DFT results

Q: What does the study of adsorption in HSE06+D4 (starting from r2SCAN+rVV10's structures) give for the (110) surface of LiAgMg2Pd(PO4)2(SO4) (space group C2/c) (slab: large)?
A: The E_ads of CO (HSE06+D4) is -1.08 eV.